{"formula": "hydroxyl-covered wurtzite-type ZnO(0001) bearing 5.6 bridge-bonded OH groups per square nanometer", "case": "surface Zn atom (bonded to 3 O, and to N of the adsorbate; 1.1 Å below the adsorbate-free surface's top heavy atom) beside the adsorbed product of the step O-Sn(iPr)(NMe2)2* + H2O → O-Sn(iPr)(NMe2)(OH)* + HNMe2 (earlier: Sn(iPr)(NMe2)3 binds at O-H and loses NMe2 as HNMe2), coverage 0.92 × 10¹⁴ cm⁻²", "xc": "r2SCAN ΔSCF on r2SCAN+rVV10 geometries", "remark": "its lab check passed, but had no case like this; the slab has an unscreened polarization field; the slab's own field lowers the top's lines by roughly 0.2 eV against the substrate's; its calibration, in a metal, may not carry over; the product may have lower forms", "BE(Zn 2p3/2) relative to E_vac of the surface prior to adsorption (single-line experimental calibration) [eV]": 1024.33}